At the HSE06 hybrid DFT level, a neutral native selenium interstitial (Se_{i}) in Cd7S5Se2 (space group I-4m2) (28-atom cell, from the pure elements) (remark: doubtful: it includes the strain energy of another functional's geometry) shows an E_form of 1.8 eV.

According to HSE06 hybrid DFT, neutral antisite lithium on the silicon sublattice (LiSi) in LiScNiSi (space group F-43m) (32-atom cell, from the pure elements) (remark: doubtful: it includes the strain energy of another functional's geometry) has an E_form of 3.6 eV.

According to DFT (PBEsol), a neutral native oxygen interstitial (O_{i}) in KGeO6I (space group P312) (27-atom cell, from the pure elements) has an E_form of 1.5 eV.

At the r2SCAN meta-GGA level, a neutral vacancy on the nickel sublattice (VNi) in MgNi4P2 (space group P42/mnm) (28-atom cell, from the pure elements) shows an E_form of 1.3 eV.

According to r2SCAN+D3(BJ), a neutral N interstitial in Mg8In (space group I4/mmm) (27-atom cell, Mg-rich) has an E_form of -1.6 eV.

According to r2SCAN-L, neutral antisite copper on the tellurium sublattice (CuTe) in Sc6CuTe2 (space group P-62m) (27-atom cell, from the pure elements) (remark: doubtful: it includes the strain energy of another functional's geometry) has an E_form of 2.9 eV.

According to r2SCAN meta-GGA, a neutral vacancy on the scandium sublattice (VSc) (site 1 of 2) in La3ScO6 (space group R-3) (40-atom cell, from the pure elements) has an E_form of 14.4 eV.

At the r2SCAN meta-GGA level, neutral antisite scandium on the gallium sublattice (ScGa) in Sc10Ga3Sb3 (space group P-62m) (32-atom cell, from the pure elements) shows an E_form of 2.9 eV.

At the r2SCAN meta-GGA level, a neutral vacancy on the zirconium sublattice (VZr) (site 3 of 3) in ZrTaC2 (space group P3m1) (36-atom cell, from the pure elements) shows an E_form of 7.6 eV.

At the r2SCAN meta-GGA level, a neutral vacancy on the ruthenium sublattice (VRu) (14-fold site) in TiRu4NiAl2 (space group R-3m) (32-atom cell, from the pure elements) shows an E_form of 2.1 eV.

According to r2SCAN+SOC, a neutral vacancy on the aluminum sublattice (VAl) (next to 1 As and 3 P) in In4Al3P2As5 (space group Cm) (56-atom cell, from the pure elements) (remark: doubtful: it includes the strain energy of another functional's geometry) has an E_form of 4.0 eV.

According to DFT-LDA, neutral antisite magnesium on the scandium sublattice (MgSc) in MgSc2Al9 (space group P4/mmm) (48-atom cell, from the pure elements) (remark: doubtful: it includes the strain energy of another functional's geometry) has an E_form of 2.3 eV.

According to optB88-vdW, a neutral vacancy on the calcium sublattice (VCa) in Ca2LaAl9 (space group C2/m) (36-atom cell, from the pure elements) (remark: doubtful: it includes the strain energy of another functional's geometry) has an E_form of 2.0 eV.

At the r2SCAN meta-GGA level, a neutral vacancy on the titanium sublattice (VTi) (13-fold site) in Ti6CoGa2 (space group P-62m) (27-atom cell, from the pure elements) shows an E_form of 2.7 eV.

At the HSE06 hybrid DFT level, a neutral In-on-Ga antisite (site 1 of 2) in InCu3Ga4O8 (space group Pmm2) (32-atom cell, from the pure elements) (remark: doubtful: it includes the strain energy of another functional's geometry) shows an E_form of 1.7 eV.

According to r2SCAN+D4, a neutral vacancy on the silver sublattice (VAg) in Ca3Ag2Zn (space group Cmmm) (24-atom cell, from the pure elements) has an E_form of 0.7 eV.

At the HSE06+D3(BJ) level, neutral antisite platinum on the selenium sublattice (PtSe) (site 3 of 4) in Pt5S5Se4Te (space group P3m1) (45-atom cell, from the pure elements) (remark: doubtful: it includes the strain energy of another functional's geometry) shows an E_form of 1.1 eV.

At the r2SCAN+rVV10 level, a neutral vacancy on the silver sublattice (VAg) in CoAg3C6N6 (space group P-31m) (32-atom cell, from the pure elements) (remark: doubtful: it includes the strain energy of another functional's geometry) shows an E_form of 2.2 eV.

According to r2SCAN+D3(BJ), a neutral Te-on-Se antisite (site 2 of 5) in Hf4SSe5Te2 (space group P3m1) (36-atom cell, from the pure elements) has an E_form of 1.0 eV.

According to PET-OMat-S (machine-learned potential), neutral antisite copper on the iron sublattice (CuFe) in Ti2FePt2CuAl2 (space group P-4m2) (32-atom cell, from the pure elements) has an E_form of -0.1 eV.

According to BEEF-vdW, a neutral vacancy on the boron sublattice (VB) in YbPt2B (space group P6222) (36-atom cell, from the pure elements) (remark: doubtful: it includes the strain energy of another functional's geometry) has an E_form of 1.1 eV.

According to HSE06 hybrid DFT, a neutral vacancy on the strontium sublattice (VSr) in Sr6Mg2N (space group Fm-3m) (36-atom cell, from the pure elements) (remark: doubtful: it includes the strain energy of another functional's geometry) has an E_form of 1.0 eV.

At the SevenNet-l3i5 (machine-learned potential) level, a neutral vacancy on the hafnium sublattice (VHf) in Hf6N2O (space group P-31m) (27-atom cell, from the pure elements) shows an E_form of 1.6 eV.

According to DFT-LDA, a neutral monovacancy (VMn) (11-fold site) in Mn (space group Cmcm) (24-atom cell, from the pure elements) (remark: doubtful: it includes the strain energy of another functional's geometry) has an E_form of 2.7 eV.